1. Sc2CoAs (space group Amm2), P_As, 1/6 substitution: N12 substitution energy E_sub -0.60 eV
2. Lu3Pd4 (space group R-3): hybrid DFT (HSE06) DOS within ~0.4 eV of EF 0.370 states/eV per atom
3. Ru2Rh3Co5 (space group P3m1), Fe_Co (site 5 of 5), x_Fe = 20%: OFR2 DOS within ~0.4 eV of EF 1.160 states/eV per atom, degree of spin polarisation around EF -14.00 %, total spin magnetic moment of the cell 9.934 Bohr magnetons, maximum atom-resolved spin moment 2.585 Bohr magnetons
4. GaAl2As3 (space group P3m1), (11-20) surface, 8.0 Å film: HSE06@PBE conduction band minimum below the vacuum level 3.84 eV
5. TiBi2(100) slab (space group Fddd), 8.6 Å thick film: DFT (r2SCAN) E_surf 0.70 J m⁻²
6. IrAsTe (space group P213), neutral Ir-on-As antisite, 48-atom cell, from the pure elements: r2SCAN+rVV10 (remark: doubtful: it includes the strain energy of another functional's geometry) E_f 2.93 eV
7. Ba2SrAu (space group P4/mmm), neutral V_Au, 32-atom supercell, elemental reference states: hybrid DFT (HSE06) (remark: doubtful: it includes the strain energy of another functional's geometry) E_f 1.55 eV
8. Sn2PbGe2STe4 (space group P1): DFT (LDA) atomic volume 27.7 Å3/atom
9. Al12Si(001) slab (space group Im-3), 11.4 Å thick film: HISS vacuum work function 4.08 eV
10. Hf4Ti4Al15Ga (space group Imm2), two dopants in close proximity: DFT (PBEsol) DOS within ~0.4 eV of EF 0.431 states/eV per atom, pair association energy (negative favors association) 0.037 eV
11. ordered Sn0.1875Si0.8125 (space group Cm), Co_Si (site 5 of 13), 1/26 substitution: DFT (LDA) (remark: doubtful: it includes the strain energy of another functional's geometry) substitution energy E_sub 1.06 eV
12. Zr4ZnGaC2 (space group P-6m2), Nb_Zr (site 1 of 2), 1/16 substitution: DFT (r2SCAN) substitution energy E_sub 0.19 eV